Computed values

Calculations on the reaction Mo((CH3)3CNH)((CH3)3CN)N* → Mo((CH3)3CN)N* + (CH3)3CNH* on Mo/N-terminated β-Mo2N(001) with harmonic transition-state theory on RPBE//rev-vdW-DF2 (remark: the program warned about an electronic state) yield a log10 of the backward rate constant in s⁻¹ (300 °C, per site at unit coverages) of 9.5.